Calculated properties

Calculations on P bound to the Al vacancy in titanium aluminide (TiAl) (P4/mmm) (P with 8 Ti and 4 Al neighbors) with r2SCAN meta-GGA (remark: run without spin, though r2SCAN would give the crystal moments) yield a closest P-Ti contact of 2.77 Å, a closest P-Al contact of 2.87 Å and an off-centre distance of phosphorus from the closest ideal aluminum site (vacated) of 0.00 Å.

With harmonic transition-state theory on RPBE//rev-vdW-DF2, we obtain for the reaction CpH* → (Cp)* + H* on Si-terminated IrSi(011) (axes b < a < c) a lg(k$_{fwd}$/s⁻¹) at 200 °C of 3.6, a lg(k$_{fwd}$/s⁻¹) at 300 °C of 5.3, a lg(k$_{fwd}$/s⁻¹) at 400 °C of 6.6, a log10 of the reverse rate constant in s⁻¹ at 300 °C, per site at unit coverages of 6.7 and a log10 γ at 300 °C, γ = reaction probability per gas-surface collision of -7.9.

Calculations on a C atom (in C8H10O2Ru; bonded to 3 C and Ru; one of 2 alike) of reacted tricarbonyl(2,3-dimethylbutadiene)ruthenium (split into C8H10O2Ru (on Mo and O) and CO (on Mo)) on Mo(110)-(2×1) with 0.5 ML of O in threefold hollow sites (adsorbate coverage of 0.89 per nm²) with r2SCAN on r2SCAN+rVV10 geometries (remark: other products may be lower) yield an atoms-in-molecules (AIM) charge on C in the ground state of -0.08 e, a C Bader charge (core-hole state, incl. hole charge) of -1.21 e, an adsorbate's uptake of Bader electrons in response to core ionisation (overstates the charge transfer) of 0.84 and a max–min spread in initial-state C 1s chemical shifts among like atoms of 0.07 eV.

Calculations on an In atom (bonded to 6 O; 3.53 Å from the defect) at an O vacancy holding two H (charge +2; as one H on metal and a hydroxyl; the missing O was bonded to 4 In; nearest metals In at 2.1 Å, In at 2.2 Å, In at 2.3 Å, In at 2.6 Å and In at 3.6 Å) in amorphous InGaO_x (In/Ga = 2/1) with r2SCAN meta-GGA (remark: such values missed their lab check, which had only other elements; a learned potential made the glass) yield a ¹¹⁵In NMR quadrupolar coupling parameter C_Q of -129 MHz and an electric field gradient asymmetry parameter of 0.34.

Calculations on the third transition state in the aqueous cleavage of the Ge-O bond of Ge(OH)3-OSiH3 (a cluster model of SiGe's oxide) by two HF (3 further explicit waters, etchant at 1 mol/L, its parts already together, associative path; at this point: Ge-F forms and H transfer) with ωB97M-V/SMD//B3LYP-D4 yield a WBI of the Ge–O bond to the leaving group of 0.66, an IAO charge on the central Ge atom of 1.75 e, an IAO partial charge of the leaving oxygen atom of -0.99 e and a Wiberg bond index of the forming Ge–F bond of 0.18.

Calculations on HfI4 adsorbed on a full inhibitor layer of (dimethylamino)trimethylsilane (bound by SiMe3(NMe2) + H* → SiC3H9* + C2H7N; 2.8 per nm²), less one molecule per cell, on amorphous SiO$_2$ film surface with an areal OH density of 4.1/nm² (slab cell with a surface area of 1.45 nm²) with optB88-vdW//r2SCAN+rVV10 (remark: not checked against measurements; one patch of a glass that a learned potential made; the slab has a lower form) yield an energy change on adsorption of the intact molecule (negative if bound) of -0.80 eV.

With HSE06 hybrid DFT, we obtain for free-standing 2H-MoSe$_2$ ML with Nb at one Mo site and an H atom adsorbed beside it (remark: the same atoms are lower as another defect; not checked against measurements) an association energy (neutral defects, positive = bound) of 1.38 eV.

With HSE06 (partly with r2SCAN force constants) + T-matrix and Boltzmann transport, we obtain for a Ta-on-Si substitution ($\mathrm{Ta_{Si}}$) in β-silicon nitride (P6$_3$/m) (q = +1, defect density 1×10²⁰ cm⁻³, without phonon-carrier scattering, orientational average) (remark: the same calculation in r2SCAN missed its lab check on dopants that give free carriers; the defect's scattering is probably a little low; this method makes the pure crystal's conductivity far too high) an additional thermal resistivity at 300 K of 12 m K/kW.